r2SCAN+SOC predicts that the (101) surface of Ta5Cu4Ge4 (I4/m) (6.9 Å film) has a density of states within about 0.2 eV of the Fermi level of 0.481 states/eV per atom.
DFT-LDA gives a thin film exposing the (0001) face of Co (about 10 Å thick, with iron in place of the outermost cobalt) a density of states within about 0.2 eV of the Fermi level of 1.226 states/eV per atom, a spin polarisation near the Fermi level of -27.23 % and a largest spin moment on one atom of 2.287 μB.
HISS gives a Bi₂PtSe(112̄0) slab (No. 166) (7.9 Å slab) a density of states within about 0.2 eV of the Fermi level of 0.442 states/eV per atom.
HISS predicts that Ga₂Cu₂LaMg (No. 164) has a density of states within about 0.2 eV of the Fermi level of 0.449 states/eV per atom.
GGA-PBEsol predicts that a (010) film of W2Ga2Al7 (about 12 Å thick (on the ordered crystal's own axes), with In for the outermost Ga) has a density of states within about 0.2 eV of the Fermi level of 0.471 states/eV per atom.
GGA-PBEsol gives Al₂IrV (No. 225) a density of states within about 0.2 eV of the Fermi level of 0.557 states/eV per atom, a mean Fermi velocity of 4.313 10⁵ m/s, a spin polarisation near the Fermi level of 63.63 %, a shear modulus (Hill average) of 98.03 GPa, a Young's modulus (Hill average) of 250.2 GPa and an elastic constant C11 of 262.9 GPa.
HSE gives the (010) surface of La2RhSn4 (Amm2) (11.5 Å film) a density of states within about 0.2 eV of the Fermi level of 0.569 states/eV per atom.
MVS gives a Ni₈W(001) slab (No. 139) (7.1 Å slab) a density of states within about 0.2 eV of the Fermi level of 1.467 states/eV per atom.